- B6S [Pbcm]: r2SCAN+rVV10 magnetic moment per atom 0.00 Bohr magnetons per atom
- Na15CaIn4O9F11 [R3m]: r2SCAN magnetic moment per atom 0.00 Bohr magnetons per atom